Computed values

RbFeCl3 [P63/mmc, hexagonal] by r2SCAN+rVV10 -> net magnetization 0.80 Bohr magnetons per atom
Sc2AlN3 [C2/c, monoclinic] by PET-OMat-S (machine-learned potential) -> formation energy from the elements -1.64 eV/atom